Task: estimate the HSE06 result for the Si_Ga defect in tetragonal Mg5GaSn [#123] (1 out of 8).
Answer: substitution energy 0.28 eV

Task: estimate the r2SCAN result for the Si_Al defect in trigonal In2GaAlAs4 [#156] (1 out of 4).
Answer: substitution energy 1.90 eV

Task: estimate the PBEsol result for the Pb_In defect in pyrochlore-type indium pyrosilicate (1 out of 8) (remark: doubtful).
Answer: substitution energy 2.66 eV

Task: estimate the PET-OMAD-S (machine-learned potential) result for the Sn_Pb defect in orthorhombic lead(IV) oxide (PbO2) [#62] (1 out of 8).
Answer: substitution energy -2.27 eV

Task: estimate the rev-vdW-DF2 result for the Sc_Nb defect in trigonal Hf2NbC3 [#164] (1 out of 4) (remark: doubtful: it includes the strain energy of another functional's geometry).
Answer: substitution energy -0.32 eV

Q: What does MACE-MPA-0 (machine-learned potential) give for the P_Te defect (site 1 of 2) in tetragonal Be4SeTe3 [#115] (1 out of 24)?
A: The substitution energy is 0.33 eV.

Q: What does PBEsol+SOC give for the W_Au defect in beta-Ti3Au (1 out of 8)?
A: The substitution energy is 2.01 eV.

Task: estimate the MACE-MPA-0 (machine-learned potential) result for the Sn_In defect (11-fold site) in trigonal Pt2In3 [#164] (1 out of 18).
Answer: substitution energy 0.17 eV

Task: estimate the HSE06 result for the S_O defect in rutile vanadium(IV) oxide (1 out of 16).
Answer: substitution energy 1.94 eV

Q: What does r²SCAN+rVV10 give for the As_S defect (site 2 of 6) in trigonal Mo3SnS6Se2 [#156] (1 out of 18)?
A: The substitution energy is 1.70 eV.

Task: estimate the HSE06 result for the Pb_Ga defect (site 1 of 4) in monoclinic Ga6P5Sb [#8] (1 out of 18) (remark: doubtful: the cell isn't fully relaxed).
Answer: substitution energy 1.93 eV

Q: What does PBEsol give for Cr substituting for Mo in TaWMo2Se8 [P-6m2] (1 in 6) (remark: doubtful: it includes the strain energy of another functional's geometry)?
A: The substitution energy is 0.81 eV.

Task: estimate the rev-vdW-DF2 result for the Pb_In defect (site 2 of 4) in tetragonal In7P5As2 [#119] (1 out of 14) (remark: doubtful).
Answer: substitution energy 1.09 eV

Q: What does HSE06 give for the Fe_Rh defect (10-fold site) in hexagonal YRh4Ga6 [#187] (1 out of 12) (remark: doubtful: a missing or small moment may come from starting with too little spin, or none)?
A: The substitution energy is 3.47 eV.

Q: What does MS-PBEl give for the I_Te defect (site 2 of 2) in triclinic BiTe2Br4 [#2] (1 out of 8) (remark: doubtful: it includes the strain energy of another functional's geometry)?
A: The substitution energy is -0.17 eV.

Task: estimate the optB88-vdW result for Ge substituting for Sn in TiV5Sn2 [P-4m2] (1 in 8) (remark: doubtful: it includes the strain energy of another functional's geometry).
Answer: substitution energy -1.24 eV

Task: estimate the r²SCAN+SOC result for Al substituting for In in Ca2Zn2In [P4/mbm] (1 in 6) (remark: doubtful: it includes the strain energy of another functional's geometry).
Answer: substitution energy 0.71 eV

Q: What does r2SCAN give for the Se_Cl defect (site 1 of 2) in tetragonal Cs2NbOCl5 [#107] (1 out of 20)?
A: The substitution energy is 3.18 eV.

Task: estimate the rev-vdW-DF2 result for Pb substituting for Ag in Pd5AgSi [P4/mmm] (1 in 4) (remark: doubtful: it includes the strain energy of another functional's geometry).
Answer: substitution energy -0.56 eV

Q: What does N12 give for As substituting for Sn in SnGe2 [I41/amd] (1 in 10) (remark: doubtful: it includes the strain energy of another functional's geometry)?
A: The substitution energy is 0.20 eV.

Task: estimate the HSE06 result for Ti substituting for Sc in Mg9LaSc2 [C2/m] (1 in 6).
Answer: substitution energy 0.69 eV

Q: What does HSE06 give for the Mo_V defect (site 2 of 4) in monoclinic HfTa3V4C8 [#6] (1 out of 8) (remark: doubtful: it includes the strain energy of another functional's geometry)?
A: The substitution energy is 1.20 eV.

Task: estimate the PBEsol result for the Al_Ga defect in tetragonal Mg2Ir5GaB2 [#127] (1 out of 4).
Answer: substitution energy -0.71 eV

Task: estimate the LDA result for the Cd_Ti defect in tetragonal Ti2Ag [#139] (1 out of 18) (remark: doubtful: it includes the strain energy of another functional's geometry).
Answer: substitution energy 0.46 eV

Task: estimate the PBEsol result for the Mn_Ag defect in tetragonal LaAgO [#129] (1 out of 8).
Answer: substitution energy 1.81 eV

Task: estimate the PET-OMAD-S (machine-learned potential) result for Cd substituting for Ag in LaAgOSe [P4/nmm] (1 in 8) (remark: doubtful: it relaxed to a cell whose proportions differ from the given one's by over 8%).
Answer: substitution energy 0.21 eV

Task: estimate the HSE06 result for Y substituting for Ba in tetragonal BaTiO3 [P4mm] (1 in 8) (remark: doubtful: it includes the strain energy of another functional's geometry).
Answer: substitution energy -0.14 eV

Q: What does PBEsol give for the Nb_Mg defect in antifluorite magnesium methanide (1 out of 32) (remark: doubtful)?
A: The substitution energy is 1.42 eV.

Q: What does HSE06 give for the Mg_Ca defect in monoclinic calcium tellurate (CaTeO4) [#13] (1 out of 8)?
A: The substitution energy is 1.48 eV.

Q: What does rMS-RPBEl give for Cu substituting for Zn (site 2 of 2) in MgZn3Te4 [Amm2] (1 in 12) (remark: doubtful: it includes the strain energy of another functional's geometry)?
A: The substitution energy is 1.29 eV.

Task: estimate the TM result for the Hf_Ta defect in hexagonal tantalum diboride (1 out of 8) (remark: doubtful).
Answer: substitution energy -1.21 eV

Q: What does HSE06 give for Ga substituting for Hg in MgHg3Te4 [P-43m] (1 in 12) (remark: doubtful)?
A: The substitution energy is 0.16 eV.